DFT results

[Ta(C6H5O7)(OH)3]⁻ dissolved in water, distorted octahedral, singlet, ligand bound by 1 alcohol O and 2 carboxyl O, protonated at carboxyl O; ligand, in any protonation state: citrate by ωB97M-V/SMD//B3LYP-D4 with no outer waters => IAO partial charge of Ta 1.99 e, intrinsic atomic orbital charge on the citrate ligand -1.85 e, IAO charge per coordinated OH group (avg.) -0.38 e, max q_IAO(H) 0.420 e
aqueous [Ta(O2)(OH)4(H2O)]⁻, distorted pentagonal bipyramidal, singlet, ligand bound by 2 O; ligand, in any protonation state: peroxide by ωB97M-V/SMD//B3LYP-D4 with no outer waters => IAO partial charge of Ta 1.93 e, O2 ligand charge (IAO) -1.06 e, IAO charge per coordinated OH group (avg.) -0.51 e, net charge on the water ligand from IAO population analysis 0.17 e, max q_IAO(H) 0.433 e
aqueous [Ta(SO3)(OH)3(H2O)] complex, distorted octahedral, singlet, ligand bound by 2 O; ligand, in any protonation state: sulfite by ωB97M-V/SMD//B3LYP-D4 with no outer waters => IAO partial charge of Ta 1.98 e, SO3 ligand charge (IAO) -1.15 e, IAO charge per coordinated OH group (avg.) -0.34 e, net charge on the water ligand from IAO population analysis 0.18 e, max q_IAO(H) 0.444 e
aqueous [TaO(C3H7NO2)(OH)3(H2O)] complex, distorted octahedral, singlet, ligand bound by 1 carboxyl O, protonated at amine N; ligand, in any protonation state: L-alaninate by ωB97M-V/SMD//B3LYP-D4 with no outer waters => IAO partial charge of Ta 1.87 e, intrinsic atomic orbital charge on the L-alaninate ligand 0.36 e, intrinsic atomic orbital (IAO) partial charge of the oxo ligand -0.82 e, IAO charge per coordinated OH group (avg.) -0.48 e, net charge on the water ligand from IAO population analysis 0.05 e, max q_IAO(H) 0.420 e
aqueous [TaOF(OH)4]²⁻ ion, geometry: octahedral, multiplicity: 1 by ωB97M-V/SMD//B3LYP-D4 with no outer waters => IAO partial charge of Ta 1.88 e, Knizia IAO charge on the ligated F atom -0.72 e, IAO charge per coordinated OH group (avg.) -0.56 e, intrinsic atomic orbital (IAO) partial charge of the oxo ligand -0.91 e, max q_IAO(H) 0.379 e
aqueous [Ta(H2P2O7)(OH)3(H2O)], distorted octahedral, singlet, ligand bound by 2 phosphoryl O, protonated at phosphoryl O ×2; ligand, in any protonation state: pyrophosphate by ωB97M-V/SMD//B3LYP-D4 with no outer waters => IAO partial charge of Ta 2.01 e, H2P2O7 ligand charge (IAO) -1.18 e, IAO charge per coordinated OH group (avg.) -0.33 e, net charge on the water ligand from IAO population analysis 0.16 e, max q_IAO(H) 0.452 e
aqueous [Ta(C4H4O6)(OH)3(H2O)] complex, distorted octahedral, singlet, ligand bound by 1 alcohol O and 1 carboxyl O, protonated at alcohol O and carboxyl O; ligand, in any protonation state: L-tartrate by ωB97M-V/SMD//B3LYP-D4 with no outer waters => IAO partial charge of Ta 2.00 e, intrinsic atomic orbital charge on the L-tartrate ligand -1.03 e, IAO charge per coordinated OH group (avg.) -0.37 e, net charge on the water ligand from IAO population analysis 0.13 e, max q_IAO(H) 0.436 e
aqueous [Ta(C2H3O2)(OH)4(H2O)] complex, octahedral, singlet, ligand bound by 1 carboxyl O; ligand, in any protonation state: acetate by ωB97M-V/SMD//B3LYP-D4 with no outer waters => IAO partial charge of Ta 1.99 e, intrinsic atomic orbital charge on the acetate ligand -0.54 e, IAO charge per coordinated OH group (avg.) -0.39 e, net charge on the water ligand from IAO population analysis 0.09 e, max q_IAO(H) 0.430 e